Calculated properties

With LC-ωPBE + transition-state theory with a kT/h prefactor, we obtain for a C dangling bond (backed by three Si, a C adatom over a second-layer C) near the interface of nitrided SiO2 on the polar faces of 4H-SiC (0.5 Å into the amorphous SiO2 from interface 1, the Si face, (0001), of 4H-SiC against nitrided SiO2, total charge 0, reaction: C• + H2 → C-H + H) (remark: one path at one site in one model; the same calculation in HSE06 missed its lab check) a log10 k$_{f}$ (k$_{f}$ in s⁻¹, ZPE-corrected) at 125 °C of 8.3, a log10 k$_{f}$ (k$_{f}$ in s⁻¹, ZPE-corrected) at 400 °C of 10.4, a common logarithm of the zero-point-corrected back-reaction rate in s⁻¹ at 125 °C of 5.8 and a common logarithm of the zero-point-corrected back-reaction rate in s⁻¹ at 400 °C of 8.9.
With r2SCAN + transition-state theory with a kT/h prefactor, we obtain for O-vacancy defect near the interface of an amorphous SiO$_{2}$ film on amorphous InGaZnO$_{4}$ (1.3 Å into the amorphous InGaZnO4 from interface 1, total charge 0, reaction: the O vacancy + H2 → 2 H on its cations) (remark: one path at one site in one model; not checked against measurements) a log10 k$_{f}$ (k$_{f}$ in s⁻¹, ZPE-corrected) at 125 °C of 5.6, a log10 k$_{f}$ (k$_{f}$ in s⁻¹, ZPE-corrected) at 400 °C of 8.8, a common logarithm of the zero-point-corrected back-reaction rate in s⁻¹ at 125 °C of 2.7 and a common logarithm of the zero-point-corrected back-reaction rate in s⁻¹ at 400 °C of 7.1.